Calculated properties

- rhombohedral ordered Al1.5In0.5O3 in R3: LDA (remark: doubtful) mh* (harmonic average over directions) 2.481 m₀
- GeSb2STe3 in R3m: r2SCAN mh* (harmonic average over directions) 0.094 m₀
- 3R-MoSe2 in R3m, sheet, 2 layers: optB88-vdW mh* (harmonic average over directions) 1.341 m₀
- monoclinic In2AlGaS3Se in Pm: PBEsol mh* (harmonic average over directions) 0.504 m₀, shear modulus (VRH average) 23.12 GPa, modulus of elasticity (Hill average) 56.63 GPa, highest Γ-point phonon frequency of the simulation cell 420.7 cm-1, In2Ga2S3Se–In2Al2S3Se mixing energy (Pm endmembers as reference) -2.381 meV atom⁻¹, ν (Hill average) 0.225
- monoclinic Ga2AlBAs4 in Pm: mBJ mh* (harmonic average over directions) 0.213 m₀
- rhombohedral Hf3SSe5 in R3, 2D slab, 2L: rev-vdW-DF2 mh* (harmonic average over directions) 0.192 m₀
- tetragonal Th4O4Se3S in I4mm: r2SCAN mh* (harmonic average over directions) 0.387 m₀, highest Γ-point phonon frequency of the simulation cell 496.1 cm-1, ThOSe–ThOS mixing energy (P4/nmm endmembers as reference) 7.220 meV atom⁻¹
- monoclinic ZrGeSi4N8 in Pm: GFN1-xTB (tight binding) (remark: doubtful) mh* (harmonic average over directions) 2.268 m₀
- berndtite (stannic sulfide) in P-3m1, 2D slab, layer number N = 1: LDA mh* (harmonic average over directions) 0.428 m₀
- tetragonal Ga2Al2P3N in I-42m: LDA mh* (harmonic average over directions) 0.556 m₀, GaAlP2–GaAlN2 mixing energy (P-4m2 endmembers as reference) 125.9 meV atom⁻¹
- Ba2SrSn3O9 in P-3m1: PBE (remark: doubtful) mh* (harmonic average over directions) 1.001 m₀
- orthorhombic Zr2TiSnN4Cl4 in Fmm2: PBE+D3(BJ) (remark: doubtful) mh* (harmonic average over directions) 0.603 m₀
- orthorhombic CdMnS2 in Pmn2_1: PBEsol mh* (harmonic average over directions) 0.241 m₀, maximum spin magnetic moment on a single atom 4.247 Bohr magnetons
- monoclinic SnPtS4 in C2/m, 2D slab, layer number N = 1: LDA mh* (harmonic average over directions) 0.475 m₀
- trigonal Cs3P2Br9 in P-3m1: r2SCAN mh* (harmonic average over directions) 1.056 m₀
- tetragonal SrCaPCl in P4/mmm: r2SCAN mh* (harmonic average over directions) 0.238 m₀
- monoclinic W3MoS6Se2 in Cm, 2D slab, 2L: PBE+D3(BJ) mh* (harmonic average over directions) 0.972 m₀
- InGaAl2O6 in Cm: AM05 (remark: doubtful) mh* (harmonic average over directions) 0.949 m₀
- CsSrICl2 in P4mm: PBEsol (remark: doubtful) mh* (harmonic average over directions) 1.931 m₀
- trigonal BaSr2Ti3O9 in P-3m1: LAK mh* (harmonic average over directions) 1.186 m₀
- YSc3InN5 in Cm: vdW-DF-C09 mh* (harmonic average over directions) 0.608 m₀
- monoclinic ordered Mo0.5W0.5S2 in Cm: LDA mh* (harmonic average over directions) 0.668 m₀
- rhombohedral PbSi3GeC5 in R3m: GFN1-xTB (tight binding) mh* (harmonic average over directions) 1.442 m₀, PbSi4C5–PbGe4C5 mixing energy (R3m endmembers as reference) -35.98 meV atom⁻¹
- tetragonal SnSi2Ge3 in I-4m2: PBE (remark: doubtful: the gap is so narrow that the bands may be inverted) mh* (harmonic average over directions) 0.077 m₀
- ScZnAlO4 in R3m: PBE+U mh* (harmonic average over directions) 2.392 m₀
- monoclinic BiSbSeTe2 in C2/m, 2D slab, 2L: PBE+D3(BJ) mh* (harmonic average over directions) 0.284 m₀
- monoclinic HfZrS2Se2 in Cm, 2D slab, 2L: r2SCAN+D3(BJ) mh* (harmonic average over directions) 0.232 m₀
- orthorhombic Mg3ZnS3Se in Pmm2: r2SCAN (remark: doubtful) mh* (harmonic average over directions) 0.670 m₀
- monoclinic ordered WS1.5Se0.5 in Cm: PBE+D3(BJ) mh* (harmonic average over directions) 0.670 m₀
- monoclinic ordered Sn0.25Si0.75O2 in P2: PBEsol (remark: doubtful) mh* (harmonic average over directions) 1.377 m₀
- rhombohedral potassium metatantalate in R-3: r2SCAN (remark: doubtful) mh* (harmonic average over directions) 2.175 m₀
- monoclinic In3AlGaP5 in Cm: revPBE mh* (harmonic average over directions) 0.422 m₀